Calculated properties

crystal; space group; theory; mean atomic volume [Å³ per atom]
Sr2Fe3O4Cl2; I4/mmm; r²SCAN; 17
Ba2PmBiO6; C2/m, No. 12; r²SCAN; 17
K5ScS4; I-4; r2SCAN+rVV10; 33
CaZr2F10; C2/m, No. 12; PBE0; 18